* MoCoNiSi₃ (R3m, no. 160): LAK (remark: doubtful: the average over energy may be far from the value at the Fermi level itself, and can even change the other way) density of electronic states g(E) within roughly 0.4 eV on either side of the Fermi level 0.494 states/eV per atom
* Hf₃Ta₅C₅ (Cm, no. 8): r²SCAN density of electronic states g(E) within roughly 0.4 eV on either side of the Fermi level 0.375 states/eV per atom
* fcc Co(111) surface, 12.2 Å slab: PW91 (remark: doubtful: it includes the strain energy of another functional's geometry) surface energy γ 2.06 J/m2 [expt.: Co (Fm-3m): mean surface energy 2.282 J/m² (high temperature, near melting point)]
* C49-TiSi₂(100) surface, 3.5 Å slab: GGA-PBE surface energy γ 2.05 J/m2
* ordered WS₁.₅Te₀.₅ (Pmc2₁, no. 26), nanosheet, number of layers: 2: HSE03 (remark: doubtful) electron affinity 3.20 eV
* Ga8Se5S3 (P1): PBE+D3(BJ) lattice constant a 3.715 Å, unit cell dimension b 6.432 Å, c-axis length 16.23 Å
* rutile GeO₂, Hᵢ⁰, 24-atom simulation cell, Ge-rich chemical potentials: RPBE (remark: doubtful: it includes the strain energy of another functional's geometry) formation energy 2.28 eV
* ordered InGa₀.₅Al₀.₅O₃ (P-6m2, no. 187), Ga_In⁰, pure-element reservoirs, 30-atom supercell: MACE-MPA-0 (machine-learned potential) formation energy -0.35 eV